Simulation summary

pristine Si(001)(2×1), band of the wag of SiH2 bonded to two Si (one mode per cell) at the reacting site after the step SiH2(g) → SiH2* (at the two atoms of one dimer (bare Si and bare Si)), 2.4 nm² surface cell by r2SCAN+rVV10 (remark: the product may have lower forms) → harm. freq. 570 cm-1
amorphous SiO2 with 4.1 OH/nm², band of the O-H stretch of hydrogen-bonded OH bonded to Si (the higher in wavenumber of 2 such; one mode per cell) at the reacting site before the step O-H* + SiMe3(NMe2) → O-SiMe2(NMe2)* + CH4, 1.5 nm² surface cell by rev-vdW-DF2 (remark: such values missed their lab check in r2SCAN+rVV10; one small patch, and a learned potential made the glass) → harm. freq. 3445 cm-1
(0001) face of beta-Si3N4 carrying 6.0 NH2 sites and 6.0 NH sites per nm², band of the bend of NH bonded to two Si (mixed with the antisymmetric Si-N stretch of NH bonded to two Si; the 2nd highest in wavenumber of 3 such; one mode per cell) at the reacting site after the step Mo(CO)6 → Mo(CO)5* + CO, 1.5 nm² surface cell by r2SCAN+rVV10 (remark: such values missed their lab check in r2SCAN+rVV10; the product may have lower forms) → harm. freq. 1151 cm-1, ω_harm (D in place of H) 1005 cm-1
Ru(0001) with no preadsorbed species, band of the Ru-O stretch of O bonded to Mo and Ru (mixed with the skeletal bend at Mo bonded to Cl, two O and three Ru; Mo-Cl stretch of Cl bonded to Mo; the higher in wavenumber of 2 such; one mode per cell) at the reacting site after the step MoO2Cl2 → MoO2Cl* + Cl*, 1.0 nm² surface cell by r2SCAN+rVV10 (remark: such values missed their lab check in r2SCAN+rVV10; the product may have lower forms) → harm. freq. 433 cm-1
bixbyite indium oxide, O self-interstitial next to In-site Hf, charge +1, C1 symmetry, local vibrational mode: the 2nd highest of 2, an asymmetric Hf-O-In stretch by HSE06 at r2SCAN's lattice (remark: its lab check passed, but had no case like this; may lie within the host's longitudinal optical band) → harm. freq. 664 cm-1
4H-silicon carbide in No. 186, C self-interstitial next to C-site B, 4H polytype, charge -1, Cs symmetry, local vibrational mode: the 3rd highest of 3 found about its light atoms, in a phonon gap by PBEsol at r2SCAN's lattice (remark: its lab check passed, but had no case like this) → harm. freq. 635 cm-1
HfZrO4 in Pc, C on O's site next to interstitial H, polar orthorhombic phase, Hf and Zr in alternate (001) planes, charge +1, at a 3-fold site of O, C1 symmetry, local vibrational mode: the 2nd highest of 4, a bend or wag of H across its bond to C by RPBE at r2SCAN's lattice (remark: the structure may be metastable in r2SCAN) → harm. freq. 1206 cm-1
gaseous GeOF⁻, singlet, anion of: fluorooxogermanium by ωB97X-D3(BJ) → harmonic normal-mode frequency no. 1 of 3 counted from the lowest 267 cm-1, harmonic normal-mode frequency no. 2 of 3 counted from the lowest 490 cm-1, harmonic normal-mode frequency no. 3 of 3 counted from the lowest 920 cm-1
otherwise H-covered Ge(110), band of the bend of GeH bonded to three Ge (2 modes per cell) at the reacting site after the step SiH3* → SiH* + H2(g) (at two bonded surface atoms (Ge-SiH3 and Ge-H)), 1.4 nm² cell by rev-vdW-DF2 (remark: the product may have lower forms) → intensity-weighted average harmonic wavenumber 542 cm-1
Mo(110) with no preadsorbed species, band of the rock of CH3 bonded to C (mixed with the C-C stretch of CH3 bonded to C; the lower in wavenumber of 2 such; one mode per cell) at the reacting site after the step EtSH → SEt* + H* (EtSH dissociates at a bond to H), 1.1 nm² surface cell by rev-vdW-DF2 (remark: such values missed their lab check in r2SCAN+rVV10; the product may have lower forms) → harm. freq. 942 cm-1
hydroxylated α-Al2O3(0001) surface with 15.3 bridging OH groups per nm², band of the umbrella of CH3 bonded to C (2 modes per cell) at the reacting site after the step O-H* + Hf(MeCp)2Me(OMe) → O-Hf(MeCp)2(OMe)* + CH4, 1.4 nm² surface cell by r2SCAN+rVV10 (remark: such values missed their lab check in r2SCAN+rVV10; the product may have lower forms) → intensity-weighted average harmonic wavenumber 1386 cm-1
monoclinic ZrO2 in P21/c, Al on Zr's site next to interstitial H, charge 0, C1 symmetry, local vibrational mode: the highest of 2, mainly a stretch of O-H by r2SCAN meta-GGA → harm. freq. 3644 cm-1, vibrational wavenumber in the harmonic approximation using a cell with 72 sites and a single k point 3656 cm-1, harmonic LVM frequency ω after D-for-H substitution at the defect 2649 cm-1, ¹⁸O-labelled mode wavenumber in the harmonic approximation (label replacing one ¹⁶O at 0.97 Å from the H of the defect) 3633 cm-1
ferroelectric orthorhombic hafnium oxide, interstitial H next to O-site N, charge 0, at a 3-fold site of O, C1 symmetry, local vibrational mode: the 3rd highest of 3, a bend or wag of H across its bond to N by RPBE at r2SCAN's lattice (remark: may lie within the host's longitudinal optical band) → harm. freq. 807 cm-1
IGZO (InGaZnO4) in No. 10, Ga-site Si next to O-site N, Ga and Zn ordered in rows, charge +2, C1 symmetry, local vibrational mode: the 3rd highest of 3 by PBEsol at r2SCAN's lattice (remark: its lab check passed, but had no case like this) → harm. freq. 790 cm-1
gaseous SbFBr2, name: dibromofluoroantimony by ωB97X-D3(BJ) → harmonic normal-mode frequency no. 1 of 6 counted from the lowest 87 cm-1, harmonic normal-mode frequency no. 2 of 6 counted from the lowest 151 cm-1, harmonic normal-mode frequency no. 3 of 6 counted from the lowest 164 cm-1, harmonic normal-mode frequency no. 4 of 6 counted from the lowest 276 cm-1, harmonic normal-mode frequency no. 5 of 6 counted from the lowest 283 cm-1, harmonic normal-mode frequency no. 6 of 6 counted from the lowest 634 cm-1
gallium nitride (GaN), interstitial H next to Ga-site Al, charge -1, Cs symmetry, local vibrational mode: the 3rd highest of 6 by RPBE at r2SCAN's lattice → harm. freq. 1247 cm-1